DFT results

r²SCAN run on ordered CdSe0.75S0.25 in P-43m, no. 215 finished: formation energy referenced to the F-43m phases of CdSe and CdS = 4.026 meV per atom